Simulation summary

| compound | symmetry | case | theory | electron effective mass [m_e] | expt. |
|---|---|---|---|---|---|
| KTaO3 | Pm-3m | -3.6% biaxial strain in the (001) plane, other dimensions held | SCAN | 0.40 | unstrained KTaO3 (perovskite, Pm-3m): electron mass 0.69 m_e |